First-principles data

Formula  Space group  Case  Functional  Remark  Result
ZrNbC2  P-3m1  -  PET-OMat-S (machine-learned potential)  -  mean atomic volume 12.2 Å^3/atom
Cd3SnZnTe5  R3m  -  HSE  -  theoretical VBM–CBM gap 0.00 eV
Ru6Ag6CuNi3  Fmm2  applied [001]–[100] shear of +4.5%  r²SCAN  -  average nearest-neighbor distance 2.587 Å; shortest Cu–neighbor distance in the first coordination shell 2.627 Å; distance from Cu to its farthest first-shell neighbor 2.961 Å
ordered Hf0.5Zr0.5Ta0.5Nb0.5Sn  Ama2  -  HSE  doubtful: it includes the strain energy of another functional's geometry  ΔE vs. C2 order 0.636 meV/atom
magnesium thioaluminate  R-3m  -  GGA-PBEsol  -  hole eff. mass (directional harmonic avg.) 0.916 m_0
MgMnTeO6  P312  -  DD-r2SCANH  not the ground state  theoretical VBM–CBM gap 4.34 eV
4H-zinc sulphide  P63mc  -3% uniaxial strain parallel to [1-100]  r²SCAN  -  total energy per atom referenced to zero strain 5.343 meV/atom; σ (uniaxial, tension positive) -2.872 GPa
Pb3Ge12Si  R3m  -  vdW-DF2  -  electronic density of states near the Fermi level (within about 0.4 eV) 0.121 states/eV per atom